Simulation summary

Within GGA-PBE, a 2D slab of Bi2Te2S (remark: doubtful) is found to have an electron affinity (EA) of 4.22 eV. A sheet of Bi2Te2Se (-0.75% biaxial strain in its plane) was studied in LDA, where its electron affinity (EA) equals 4.62 eV. A 2D slab of ordered SiAs0.5P0.5 was studied in GGA-PBE (remark: doubtful), where its electron affinity (EA) equals 3.86 eV. A 2D slab of BiMnSbTe4 (+1.2% biaxial strain in its plane) was studied in GGA-PBE, where its electron affinity (EA) equals 4.21 eV. Within GGA-PBEsol, a 2D slab of CdI2 (cadmium diiodide) is found to have an electron affinity (EA) of 3.83 eV. A sheet of InSe (-0.75% biaxial strain in its plane) was studied in TPSS, where its electron affinity (EA) equals 4.31 eV. Within PBEsol+D3(BJ), a 2D slab of Bi3SbTe6 is found to have an electron affinity (EA) of 4.20 eV. A 2D slab of ordered GaTe0.5Se0.5 was studied in PBE0@PBE (remark: doubtful), where its electron affinity (EA) equals 3.26 eV. Within GGA-PBE, a sheet of Ti2SeTe3 (remark: doubtful) is found to have an electron affinity (EA) of 5.15 eV. A 2D slab of FeCrBr6 (+1.6% biaxial strain in its plane) was studied in GGA-PBE (remark: not the ground state), where its electron affinity (EA) equals 6.11 eV. A 2D slab of Pt3S3Te2Se (+2% biaxial strain in its plane) was studied in LDA (remark: doubtful), where its electron affinity (EA) equals 4.18 eV. Within HSE06, a 2D slab of SnHf3S8 is found to have an electron affinity (EA) of 6.11 eV. Within GGA-PBEsol, a 2D slab of Zr3S2Se4 is found to have an electron affinity (EA) of 5.20 eV. Within GGA-PBE, a 2D slab of GeGaSbTe4 (remark: doubtful) is found to have an electron affinity (EA) of 5.00 eV. Within SCAN, a 2D slab of ordered W0.5Mo0.5Se2 is found to have an electron affinity (EA) of 3.85 eV. A 2D slab of Sc2Se2Te was studied in LDA, where its electron affinity (EA) equals 4.88 eV.